First-principles data

Compound, System, Theory, Remark, Energy change from the isolated neutral site and gaseous HCl to the initial state [eV], Final-state energy relative to the isolated neutral site and gas-phase HCl [eV]
regular Si-O bond near the SiO₂/Si(001) interface, "0.7 Å into the amorphous SiO2 from interface 1, total charge 0, reaction: among the atoms of Si-O + HCl, a step that breaks Cl-H and forms Si-Cl and O-H", r2SCAN+rVV10, one path at one site in one model; not checked against measurements, -0.44, 1.01